[r2SCAN+rVV10] cubic thallium bismuth selenide (TlBiSe2) (Fd-3m): mass density = 8.12 g/cc, ΔE vs. competing phases = 11 meV/atom, cohesive energy of the solid = 3.07 eV per atom
[r2SCAN+rVV10] InSnSiN3 (Pm): mass density = 4.59 g/cc, ΔE vs. competing phases = 134 meV/atom, cohesive energy of the solid = 4.66 eV per atom, D(E_F) = 0.17 per eV per atom
[r2SCAN+rVV10] tetragonal SrSnSe2 (strontium tin selenide) (P4/mmm): mass density = 5.27 g/cc, ΔE vs. competing phases = 29 meV/atom, cohesive energy of the solid = 4.11 eV per atom
[r²SCAN] monoclinic Y2CoTi2N5 (yttrium cobalt titanium nitride) (C2/m): mass density = 5.95 g/cc, ΔE vs. competing phases = 27 meV/atom, cohesive energy of the solid = 6.20 eV per atom, D(E_F) = 0.06 per eV per atom
[r²SCAN] tetragonal intermetallic ZrFeAl4 (P4/mmm), NSP calculation: mass density = 4.63 g/cc, cohesive energy of the solid = 4.51 eV per atom, D(E_F) = 0.313 per eV per atom
[r²SCAN] monoclinic SrTcO3 (strontium technetium oxide) (C2/c): mass density = 6.12 g/cc, ΔE vs. competing phases = 27 meV/atom, cohesive energy of the solid = 5.72 eV per atom
[r²SCAN] orthorhombic ZnTaN2 (zinc tantalum nitride) (Pmmn): mass density = 7.76 g/cc, ΔE vs. competing phases = 230 meV/atom, cohesive energy of the solid = 5.42 eV per atom, D(E_F) = 0.23 per eV per atom
[r2SCAN+rVV10] Bi2PdO4 (P21/c): mass density = 9.30 g/cc, cohesive energy of the solid = 4.14 eV per atom; vs experimental value: Bi2PdO4 (tetragonal, Bi2CuO4 type, P4/ncc): density 8.9 g/cm³ (X-ray density, X-ray diffraction)